{"compound": "Si(100)-(2×1), with one OH and one H on each dimer, and every OH on the same side of the row", "system": "surface Si atom (bonded to H and 2 Si, and to C of the adsorbate; 1.4 Å below the adsorbate-free surface's top heavy atom) beside reacted CH2 (inserted into a surface Si-Si bond), coverage 0.85 per nm²", "method": "HSE06 ΔSCF on r2SCAN+rVV10 geometries", "remark": "the surface is metastable, as it has a lower form; other products may be lower", "Si 2p3/2 binding energy (referenced to the vacuum level of the adsorbate-free surface, calibrated to one measured line) [eV]": 104.17, "Si 2p3/2 binding energy shift relative to the substrate peak [eV]": 0.49}
{"compound": "bare β-Si3N4(10-10)", "system": "surface Si atom (bonded to 3 N, and to Cl of the adsorbate; 0.4 Å above the adsorbate-free surface's top heavy atom; Si-N 1.69 to 1.76 Å, Si-adsorbate Cl 2.04 Å; one of 2 alike) beside reacted ZrCl4 (split into Cl2Zr (on N and Si) and 2 × Cl (on Si)), coverage 0.76 per nm²", "method": "HSE06 ΔSCF on r2SCAN+rVV10 geometries", "remark": "its lab check passed, but had no case like this; other products may be lower", "Si 2p3/2 binding energy (referenced to the vacuum level of the adsorbate-free surface, calibrated to one measured line) [eV]": 108.07, "Si 2p3/2 binding energy shift relative to the substrate peak [eV]": 0.63}
{"compound": "Cl-terminated Si0.5Ge0.5(100)-(2×1) (one Cl per dimer atom)", "system": "surface Si atom (bonded to 2 Si and Ge, and to O of the adsorbate; 3.4 Å below the adsorbate-free surface's top heavy atom) beside adsorbed atomic O, coverage 0.82 per nm²", "method": "PBEsol ΔSCF on r2SCAN+rVV10 geometries", "remark": "one random arrangement of the alloy; a bond of the surface opens", "Si 2p3/2 binding energy (referenced to the vacuum level of the adsorbate-free surface, calibrated to one measured line) [eV]": 106.01, "Si 2p3/2 binding energy shift relative to the substrate peak [eV]": 0.65}
{"compound": "amorphous SiO2 with 2.1 OSiMe3 and 2.1 OH per nm²", "system": "surface Si atom (bonded to O and 2 C, and to C of the adsorbate; 1.8 Å below the adsorbate-free surface's top heavy atom) beside reacted CO (turned into C2H3O (with CH3 from the slab, on Si)), coverage 0.69 per nm²", "method": "HSE06 ΔSCF on r2SCAN+rVV10 geometries", "remark": "its lab check passed, but had no case like this; one small patch, and a learned potential made the glass; the surface is metastable, as it has a lower form; other products may be lower", "Si 2p3/2 binding energy (referenced to the vacuum level of the adsorbate-free surface, calibrated to one measured line) [eV]": 105.89, "Si 2p3/2 binding energy shift relative to the substrate peak [eV]": -2.54}